Calculated properties

An ordered substitutional alloy with Be occupying 1/16 of the Mo sites in molybdenum (space group Im-3m) (neutral Mo15Be supercell, space group Pm-3m, uniaxial tension along [100], transverse stresses relaxed) was studied in RPBE, where its true tensile stress (at 1% tensile strain) equals 3.11 GPa, its true tensile stress (at 2.5% tensile strain) equals 7.42 GPa, its true tensile stress (at 5% tensile strain) equals 13.6 GPa, its true tensile stress (at 7.5% tensile strain) equals 18.5 GPa, its true tensile stress (at 10% tensile strain) equals 22.0 GPa and its true tensile stress (at 11.2% tensile strain) equals 22.9 GPa.
Within DFT (r2SCAN), tantalum trialuminide (space group I4/mmm) (D0₂₂, uniaxial tension along [100], other stresses relaxed) (remark: past the first instability in r2SCAN) is found to have a true tensile stress (at 13.8% tensile strain) of 23.3 GPa, a true tensile stress (at 14.6% tensile strain) of 23.6 GPa, a true tensile stress (at 15% tensile strain) of 23.5 GPa, a true tensile stress (at 15.6% tensile strain) of 23.1 GPa, a true tensile stress (at 16.2% tensile strain) of 20.7 GPa and a true tensile stress (at 17.5% tensile strain) of -1.98 GPa.
Within DFT (r2SCAN), gallium oxide (space group R-3c) (α-Al2O3 structure type, tensile axis ∥ [2-1-10], other σij = 0) is found to have a true tensile stress (at 1% tensile strain) of 2.99 GPa, a true tensile stress (at 2.5% tensile strain) of 7.44 GPa, a true tensile stress (at 5% tensile strain) of 14.3 GPa, a true tensile stress (at 7.5% tensile strain) of 20.0 GPa and a true tensile stress (at 10% tensile strain) of 24.4 GPa.
An ordered alloy with In on 1 of 16 W sites in W (space group Im-3m) (neutral W15In cell of symmetry Pm-3m, in tension along [100], other stresses relaxed) was studied in DFT-PBEsol, where its true tensile stress (at 15% tensile strain) equals 22.0 GPa, its true tensile stress (at 17.5% tensile strain) equals 21.9 GPa and its true tensile stress (at 20% tensile strain) equals 17.6 GPa.
Within DFT-PBEsol, an ordered substitutional alloy with Fe occupying 1/8 of the Ti sites in titanium nitride (space group Fm-3m) (neutral Ti7FeN8 cell of symmetry Fm-3m, in tension along [100], other stresses relaxed) is found to have a true tensile stress (at 13.1% tensile strain) of 31.9 GPa, a true tensile stress (at 13.4% tensile strain) of 31.8 GPa and a true tensile stress (at 13.8% tensile strain) of 29.6 GPa.
cobalt disilicide (space group Fm-3m) (CaF2-type, under uniaxial tensile stress along [211]) was studied in DFT-PBEsol (remark: past the first instability in r2SCAN), where its true tensile stress (at 25% tensile strain) equals 30.3 GPa, its true tensile stress (at 26.2% tensile strain) equals 30.1 GPa and its true tensile stress (at 27.5% tensile strain) equals 27.4 GPa.
Within DFT-PBEsol, CrSi2 (space group P6222) (C40 structure, in tension along [10-10], other stresses relaxed) is found to have a true tensile stress (at 1% tensile strain) of 3.80 GPa, a true tensile stress (at 2.5% tensile strain) of 8.83 GPa, a true tensile stress (at 5% tensile strain) of 15.5 GPa, a true tensile stress (at 7.5% tensile strain) of 20.2 GPa, a true tensile stress (at 10% tensile strain) of 23.5 GPa and a true tensile stress (at 12.5% tensile strain) of 25.3 GPa.
Within DFT (r2SCAN), RuSi (space group Pm-3m) (under a constant hydrostatic pressure of 8 GPa, in tension along [100], other stresses relaxed, stress and strain counted from the hydrostatic state) (remark: past the first instability in r2SCAN) is found to have a true tensile stress (at 10% tensile strain) of 31.9 GPa, a true tensile stress (at 10.9% tensile strain) of 32.1 GPa, a true tensile stress (at 12.5% tensile strain) of 31.4 GPa and a true tensile stress (at 15% tensile strain) of 29.9 GPa.
zinc selenide (space group F-43m) (under [110] uniaxial tensile stress) was studied in RPBE, where its true tensile stress (at 15% tensile strain) equals 6.88 GPa, its true tensile stress (at 17.5% tensile strain) equals 7.32 GPa, its true tensile stress (at 20% tensile strain) equals 7.61 GPa, its true tensile stress (at 22.5% tensile strain) equals 7.78 GPa, its true tensile stress (at 25% tensile strain) equals 7.83 GPa and its true tensile stress (at 27.5% tensile strain) equals 7.78 GPa.
Within DFT (r2SCAN), CuAl2 (space group I4/mcm) (C16 structure, in tension along [110], other stresses relaxed) (remark: the structure may change to another form before the highest stress; past the first instability in r2SCAN) is found to have a true tensile stress (at 27.5% tensile strain) of 14.1 GPa.
cobalt aluminide (space group Pm-3m) (uniaxial deformation normal to the (111) planes, Poisson effect suppressed) was studied in RPBE, where its true tensile stress (at 36% tensile strain) equals 28.5 GPa.
Within RPBE, Mo3Al (space group Pm-3n) (structure type Cr3Si, tensile axis ∥ [110], other σij = 0) is found to have a true tensile stress (at 15% tensile strain) of 25.8 GPa, a true tensile stress (at 17.5% tensile strain) of 27.2 GPa, a true tensile stress (at 20% tensile strain) of 27.8 GPa, a true tensile stress (at 22.5% tensile strain) of 28.0 GPa, a true tensile stress (at 25% tensile strain) of 27.6 GPa and a true tensile stress (at 27.5% tensile strain) of 27.0 GPa.
tungsten disulfide (space group P63/mmc) (2H, tensile loading ∥ [10-10], uniaxial stress state) was studied in r2SCAN+rVV10, where its true tensile stress (at 15% tensile strain) equals 23.7 GPa, its true tensile stress (at 17.5% tensile strain) equals 25.7 GPa, its true tensile stress (at 20% tensile strain) equals 27.3 GPa, its true tensile stress (at 22.5% tensile strain) equals 28.4 GPa, its true tensile stress (at 25% tensile strain) equals 29.0 GPa and its true tensile stress (at 27.5% tensile strain) equals 29.0 GPa.